Computed values

Calculations on CH2NH adsorbed on the Al/Co termination of CoAl(110) with optB88-vdW//rev-vdW-DF2 (remark: the same calculation in rev-vdW-DF2 missed its lab check on binding energies) yield a G_ads (harmonic), 10 Pa, 200 °C of -0.55 eV, a G_ads (harmonic), 10 Pa, 300 °C of -0.27 eV and a G_ads (harmonic), 10 Pa, 400 °C of 0.01 eV.
Calculations on the reaction O-SnBr3* + H2O → O-SnBr2(OH)* + HBr (co-reactant's ligand exchange; following O-H* + SnBr4 → O-SnBr3* + HBr; the grafted Sn is bonded to two O of the surface) on amorphous InGaZnO4 with 6.9 OH per nm² (1.16 nm² cell) with transition-state theory on r2SCAN+rVV10 (remark: this method missed its lab check on barriers; a lower path may exist; one patch of a glass that a learned potential made; the barrier may be largely the molecule's release from another site; the products lie above the transition state; the saddle may be that of another motion) yield a log10 of the surface reaction rate constant in s⁻¹, starting from the adsorbed state, at 400 °C of 2.0.
With r2SCAN on HSE06 geometries, we obtain for the point defect Sb_Al in alpha-Al2O3 in R-3c (charge +1, spin 1/2, about C3 symmetry, nucleus: Al with 6 O at 1.83 to 2.03 Å, 2.86 Å from the atom with the most spin) (remark: this charge is never the stable one; the isotropic part lacks core polarization) a ²⁷Al isotropic hyperfine coupling constant of -2.48 MHz and a ²⁷Al dipolar hyperfine coupling b (A∥ = a_iso + 2b) of 0.33 MHz.
Calculations on wurtzite AlN with 8.33% Zn and 8.33% Si on the cation sublattice ((0001) thin film under -3% biaxial strain, one quasirandom Al40Zn4Si4N48 supercell, monodomain state) with r2SCAN meta-GGA (remark: the same calculation in r2SCAN+rVV10 missed its lab check) yield a d33,f (clamped film, out-of-plane) of 1.88 pm/V.